Compound; Symmetry; Functional; Result
Hf2Rh5GaB2 (hafnium rhodium gallium boride); P4/mbm; DFT-r2SCAN; density of states at the Fermi energy including spin-orbit interaction 0.39 per eV per atom
Sc-Mg-Pt compound ScMg4Pt5; P4/mmm; DFT-r2SCAN; "density of states at the Fermi energy including spin-orbit interaction 0.26 per eV per atom; binding energy per atom relative to free atoms (SOC included) 4.61 eV/atom"
Ca-Cd-Tl compound Ca3Cd2Tl; Cmmm; DFT-r2SCAN; density of states at the Fermi energy including spin-orbit interaction 0.54 per eV per atom
Mg-Au compound MgAu7; Fm-3m; DFT-r2SCAN; density of states at the Fermi energy including spin-orbit interaction 0.33 per eV per atom
BaPtZnIn; R3m; DFT-r2SCAN; density of states at the Fermi energy including spin-orbit interaction 0.42 per eV per atom
Hf-Rh-Au compound Hf2RhAu3; P4mm; DFT-r2SCAN; density of states at the Fermi energy including spin-orbit interaction 0.43 per eV per atom
YbOsB2 (ytterbium osmium boride); Pnma; DFT-r2SCAN; density of states at the Fermi energy including spin-orbit interaction 0.54 per eV per atom
K4Sb3 (potassium antimonide); Cmcm; r2SCAN+rVV10; density of states at the Fermi energy including spin-orbit interaction 0.26 per eV per atom